At the HSE06 level, TaCr2 (space group Fd-3m) (r2SCAN structure) shows a ballistic conductance per area (across the (001) plane) of 0.687 ×10¹⁵ S/m², a ballistic conductance per area (across the (110) plane) of 0.704 ×10¹⁵ S/m² and a ballistic conductance per area (across the (111) plane) of 0.710 ×10¹⁵ S/m².
At the HSE06 level, Ni2SnP (space group Pnma) (crystal structure from r²SCAN, cell edges b, c, a in order of increasing length) shows a ballistic conductance per area (across the (111) plane) of 0.573 ×10¹⁵ S/m².
According to TASK, B2 TiRe (remark: not checked against measurements) has a ballistic conductance per area (across the (001) plane) of 1.22 ×10¹⁵ S/m², a ballistic conductance per area (across the (110) plane) of 1.19 ×10¹⁵ S/m², a ballistic conductance per area (across the (111) plane) of 1.19 ×10¹⁵ S/m² and a ballistic conductance per area (mean over all planes) of 1.20 ×10¹⁵ S/m².
At the PBEsol level, BaCuP (space group P63/mmc) (r2SCAN-relaxed structure) shows a ballistic conductance per area (across the (0001) plane) of 0.0718 ×10¹⁵ S/m², a ballistic conductance per area (across the (10-10) plane) of 0.121 ×10¹⁵ S/m², a ballistic conductance per area (across the (11-20) plane) of 0.121 ×10¹⁵ S/m² and a ballistic conductance per area (across the (10-11) plane) of 0.117 ×10¹⁵ S/m².
According to r²SCAN, PdBi (space group P63/mmc) (r2SCAN structure) has a ballistic conductance per area (across the (0001) plane) of 0.699 ×10¹⁵ S/m², a ballistic conductance per area (across the (10-10) plane) of 0.737 ×10¹⁵ S/m², a ballistic conductance per area (across the (11-20) plane) of 0.762 ×10¹⁵ S/m² and a ballistic conductance per area (across the (10-11) plane) of 0.717 ×10¹⁵ S/m².
According to TASK, CuS2 (space group Pnnm) (remark: not checked against measurements) has a ballistic conductance per area (across the (001) plane) of 0.579 ×10¹⁵ S/m², a ballistic conductance per area (across the (100) plane) of 0.715 ×10¹⁵ S/m², a ballistic conductance per area (across the (010) plane) of 0.492 ×10¹⁵ S/m², a ballistic conductance per area (across the (110) plane) of 0.664 ×10¹⁵ S/m², a ballistic conductance per area (across the (101) plane) of 0.612 ×10¹⁵ S/m² and a ballistic conductance per area (across the (011) plane) of 0.579 ×10¹⁵ S/m².
At the LAK level, NbPtSi (space group Pnma) (r2SCAN structure, axes b < a < c) shows a ballistic conductance per area (across the (111) plane) of 0.378 ×10¹⁵ S/m².
At the r²SCAN level, Y2Ru3Ge5 (space group Ibam) (r2SCAN structure, axes c < a < b) shows a ballistic conductance per area (across the (111) plane) of 0.106 ×10¹⁵ S/m².